Simulation summary

Q: What does r²SCAN+SOC give for a neutral missing carbon atom (VC) (next to 6 Nb) in HfNbInC (hafnium niobium indium carbide) (space group P-3m1, No. 164) (32-atom cell)?
A: The DOS near E_F (about ±0.4 eV) is 0.463 states/eV per atom.

Q: What does DFT-HSE06 give for substitutional titanium on the molybdenum site (Ti(Mo)) (site 1 of 3) in Mo3VS3Se5 (space group P3m1, No. 156) (1 in 9)?
A: The DOS near E_F (about ±0.4 eV) is 0.174 states/eV per atom, the spin polarization P close to the Fermi level is -0.93 % and the maximum site-projected spin moment is 1.183 Bohr magnetons.

Task: estimate the DFT-PBEsol result for CrNi8 intermetallic (space group I4/mmm, No. 139).
Answer: DOS near E_F (about ±0.4 eV) 1.543 states/eV per atom, spin polarization P close to the Fermi level -13.41 % and maximum site-projected spin moment 0.226 Bohr magnetons

Q: What does DFT-r2SCAN give for HfNi2Te3 (space group C2/m)?
A: The DOS near E_F (about ±0.4 eV) is 0.776 states/eV per atom.

Task: estimate the r²SCAN+SOC result for substitutional germanium on the silicon site (GeSi) in Y2PtSi3 (yttrium platinum silicide) (space group P6/mmm, No. 191) (1 in 12).
Answer: DOS near E_F (about ±0.4 eV) 0.310 states/eV per atom

Q: What does DFT-HSE06 give for a neutral N interstitial in VMoPt4Si6 (space group Pm) (24-atom cell)?
A: The DOS near E_F (about ±0.4 eV) is 0.121 states/eV per atom, the spin polarization P close to the Fermi level is -6.21 %, the net μ_spin per cell is 0.750 Bohr magnetons and the maximum site-projected spin moment is 0.675 Bohr magnetons.

Q: What does DFT-PBEsol give for a neutral missing antimony atom (VSb) in inverse Heusler Mn2CoSb (32-atom cell) (remark: doubtful)?
A: The DOS near E_F (about ±0.4 eV) is 0.731 states/eV per atom, the spin polarization P close to the Fermi level is 24.37 %, the net μ_spin per cell is 22.41 Bohr magnetons and the maximum site-projected spin moment is 3.394 Bohr magnetons.

Q: What does SCAN+rVV10 give for Zr5Te2S2 (space group C2/m)?
A: The DOS near E_F (about ±0.4 eV) is 0.598 states/eV per atom.

Task: estimate the DFT-PBEsol result for Au substituting for Pb (site 2 of 2) in Pb3Sn2HgSe6 (space group P-1) (1 in 9).
Answer: DOS near E_F (about ±0.4 eV) 0.248 states/eV per atom

Q: What does rVV10 give for a neutral missing platinum atom (VPt) (3-fold site) in Pt2S3 (platinum sulfide) (space group R-3m, No. 166) (40-atom cell)?
A: The DOS near E_F (about ±0.4 eV) is 0.286 states/eV per atom.

Q: What does rev-vdW-DF2 give for a neutral Sc-on-In antisite (site 3 of 3) in Sc3In5 (space group Cmmm) (32-atom cell)?
A: The DOS near E_F (about ±0.4 eV) is 0.718 states/eV per atom.

Task: estimate the DFT-HSE06 result for substitutional gallium on the thallium site (GaTl) in AgCuTl2Cl6 (silver copper thallium chloride) (space group I4/mmm, No. 139) (1 in 8).
Answer: DOS near E_F (about ±0.4 eV) 0.205 states/eV per atom

Task: estimate the DFT-PBEsol result for Ba2F5 (barium fluoride) (space group Ibam, No. 72).
Answer: DOS near E_F (about ±0.4 eV) 0.964 states/eV per atom, Hill-averaged shear modulus G_H 25.80 GPa, E_Hill 68.03 GPa and Poisson's ratio ν_H in the Hill approximation 0.319

Task: estimate the DFT-PBEsol result for substitutional lead on the magnesium site (PbMg) in MgTi4InC2 (magnesium titanium indium carbide) (space group P-6m2, No. 187) (1 in 4).
Answer: DOS near E_F (about ±0.4 eV) 0.546 states/eV per atom

Q: What does HISS give for a neutral gallium antisite on the zinc site (GaZn) (site 1 of 3) in Sr2Zn4Ga3Ge (strontium zinc gallium germanide) (space group C222, No. 21) (30-atom cell)?
A: The DOS near E_F (about ±0.4 eV) is 0.271 states/eV per atom.

Q: What does SCAN+rVV10 give for MgY2MnB (magnesium yttrium manganese boride) (space group P4/mmm, No. 123) (remark: doubtful: the average over energy may be far from the value at the Fermi level itself, and can even change the other way)?
A: The DOS near E_F (about ±0.4 eV) is 0.465 states/eV per atom.